{"formula": "wurtzite GaN", "sg": "P63mc", "case": "Ta incorporated on the Ga sublattice, using elemental reference phases for the atomic chemical potentials", "xc": "r²SCAN with HSE06 band edges", "remark": "not checked against measurements", "energy of defect formation with the Fermi level at the gap centre [eV]": -0.84, "favoured charge state with the Fermi energy at the middle of the band gap [e]": 2}
{"formula": "amorphous HfO2 with 6.7 OH per nm²", "case": "reaction O-[C3H9Si]* + HfCp2Cl2 → O-Hf(C5H5)2Cl* + [C3H9Si]Cl (HfCp2Cl2 = dichlorobis(cyclopentadienyl)hafnium) at a full inhibitor layer of (dimethylamino)trimethylsilane (bound by SiMe3(NMe2) + H* → SiC3H9* + C2H7N; 2.5 per nm²), less one molecule per cell,, 1.19 nm² cell", "xc": "HSE06-D3(BJ)//r²SCAN+rVV10", "remark": "not checked against measurements; one patch of a glass that a learned potential made", "TS energy relative to separated reactants [eV]": 1.69, "E_a from the adsorbed state [eV]": 3.02, "ΔE, separated reactants → adsorbed products [eV]": -0.94, "overall energy change of reaction from isolated reactants to isolated products [eV]": -0.08}
{"formula": "gas-phase protolysis Rh(CH2CHCHCH2)Cp + HCOOH → Rh(CH2CHCHCH2)(HCOO) + CpH", "xc": "CCSD(T)//ωB97X-D3(BJ)", "remark": "the same calculation in ωB97M-V missed its lab check on transition metals' reaction enthalpies", "heat of reaction ΔH at 298 K [kJ mol⁻¹]": 105.1}
{"formula": "a-In-Ga-O (In:Ga = 3:1) containing an H_i defect", "case": "site mean", "xc": "HISS", "remark": "a learned potential made the glass; leaves out levels buried in the valence band, so may be too shallow; some of its traps are shallow in r2SCAN, and may ionise in a larger cell", "E_KS(H, occupied) − E_C at charge state -1 [eV]": -2.48}
{"formula": "Sn in place of one Co atom in the top plane of the Co/Si-terminated CoSi2(110) surface", "case": "Sn relaxes off the site", "xc": "r²SCAN+rVV10 on rescaled rev-vdW-DF2 geometries", "remark": "the same calculation in rev-vdW-DF2 missed its lab check on pure metals", "substitution energy (Sn taken from solid α-Sn, Co returned to ferromagnetic solid Co) [eV]": 0.35, "segregation energy E_seg with respect to the same type of site at a depth of 3.8 Å (negative if this site is favoured) [eV]": -3.53}
{"formula": "Mn3 cluster adsorbed on monolayer WSe2", "case": "energetically preferred 3D or upright adsorption geometry", "xc": "r²SCAN+rVV10", "remark": "the heaped form may be barely stable, or a saddle", "minimum Mn–Mn distance within the cluster [Å]": 2.57, "d_min to surface Se [Å]": 2.46, "q_B(cluster) [e]": 1.03, "m_s of the cluster (Hirshfeld, net) [μB]": 3.4, "energy to detach the cluster from the support with its shape held frozen (positive if bound) [eV]": 1.81}
{"formula": "amorphous In-Ga-Zn-O (In:Ga:Zn = 4:1:1)", "case": "O atom (of a hydroxyl; neighbours In at 2.06 Å (which has 5 O), In at 2.12 Å (6 O); H at 0.974 Å; 0.97 Å from the defect) at interstitial H (charge -1; as a hydroxyl; nearest metals Zn at 2.2 Å, In at 2.4 Å, In at 2.6 Å, Ga at 2.7 Å and Zn at 3.2 Å)", "xc": "LAK on r²SCAN geometries", "remark": "such values missed their lab check; a learned potential made the glass; the structure isn't a minimum in HSE06; metals trap two of the electrons, and in HSE06 such forms are almost never as stable as charge +1; includes a lasting rearrangement of the glass", "¹⁷O NMR quadrupolar coupling parameter C_Q [MHz]": 6.62, "electric field gradient asymmetry parameter": 0.82}
{"formula": "the Al adatom on Al/Li-terminated L12 Al3Li(110)", "case": "top atoms shifted to the lowest form found in the cut's own cell", "xc": "DFT (r2SCAN)", "remark": "not checked against measurements; its lowest form is Al on Li's site plus Li adatom; this form of the face wouldn't be stable in equilibrium", "Vineyard prefactor for hopping across [001] [THz]": 7.8, "magnitude of the imaginary phonon frequency at the diffusion saddle point, across [001] [THz]": 2.2}